Simulation summary

With hybrid DFT (HSE06), we obtain for triclinic C<sub>17</sub>H<sub>13</sub>FN<sub>2</sub>OS (#2) a calculated E<sub>g</sub> (direct) of 2.62 eV and a calculated band gap including spin-orbit coupling of 2.52 eV.

Calculations on trigonal TlCaCeBr<sub>6</sub> (#163) with r2SCAN+U yield a calculated E<sub>g</sub> (direct) of 2.13 eV and a calculated band gap including spin-orbit coupling of 2.04 eV.

Calculations on lithium cerium selenide (Li8CeSe6) (No. 148) with hybrid DFT (HSE06) yield a calculated E<sub>g</sub> (direct) of 2.22 eV, a calculated band gap including spin-orbit coupling of 1.87 eV and a calculated spin-orbit-corrected direct band-gap energy of 2.00 eV.

Calculations on monoclinic C<sub>8</sub>H<sub>7</sub>NO<sub>2</sub> (#4) with hybrid DFT (HSE06) yield a calculated E<sub>g</sub> (direct) of 3.57 eV and a calculated band gap including spin-orbit coupling of 3.51 eV.